DFT results

SiC: 4H-SiC with 1 C and 1 N added, and 2 Si removed, structure 6a15bf
functional: PBEsol
net change in energy since the start: -0.49 eV

Si: the Si(001) surface with 3 Al and 1 O added, structure 44e0ed
functional: PBEsol
net change in energy since the start: -0.45 eV

HfO2: polar orthorhombic HfO2 with 1 Sr and 2 H added, and 1 Hf and 1 O removed, in charge state +1, structure 6f47f4
functional: PBEsol
net change in energy since the start: -0.08 eV

Ge: germanium with 2 O and 1 Si added, structure 145326
functional: PBEsol
net change in energy since the start: -1.77 eV

TiN: the TiN(001) surface with 1 Hf, 1 N and 2 H added, structure 2adc39
functional: PBEsol
net change in energy since the start: -4.95 eV

GaN: the GaN(10−10) surface with 4 Mg added and 3 Ga removed, structure 52d069
functional: PBEsol
net change in energy since the start: -0.25 eV

Ru(0001) surface with 1 added B and 2 added C (configuration 954736)
functional: DFT-r2SCAN
net change in energy since the start: -1.46 eV

MgO: MgO with 1 B, 1 C and 1 H added, and 1 O removed, in charge state +2, structure b76620
functional: PBEsol
net change in energy since the start: -2.13 eV

ZrO2: monoclinic ZrO2 with 3 O removed, in charge state +1, structure f1cb01
functional: PBEsol
net change in energy since the start: 0.07 eV

InAs: the InAs(110) surface with 1 O and 2 S added, structure c88027
functional: DFT-r2SCAN
net change in energy since the start: -0.09 eV

Al2O3: α-Al2O3 with 1 Hf added, and 1 Al and 2 O removed, in charge state +1, structure d0318a
functional: PBEsol
net change in energy since the start: 0.12 eV

MoS2: monolayer MoS2 with 1 Ni and 3 O added, structure 4b802b
functional: DFT-r2SCAN
net change in energy since the start: -0.25 eV